DFT results

## TiTa2NbC4 (P4mm)
DFT (r2SCAN) results
enthalpy of formation: -0.84 eV per atom

## MgSc2MnO6 (R-3), Cu substituting for Mg, 1 in 4
hybrid DFT (HSE06) results
remark: doubtful
computed maximum gap around the Fermi energy: 2.607 eV

## scandium oxyiodide, sulfur atom occupying an oxygen lattice site (SO) (site 2 of 2) in a sheet, sublattice concentration 1/8
rev-vdW-DF2 results
remark: doubtful
CBM depth below vacuum: 4.12 eV

## HfV$_{6}$P$_{4}$ (P$\bar{6}$m2), neutral missing phosphorus atom (Va$_{\mathrm{P}}$) (6-fold site), 33 atoms per supercell
hybrid DFT (HSE06) results
N(E) within ~0.4 eV of E$_{F}$: 0.547 states/eV per atom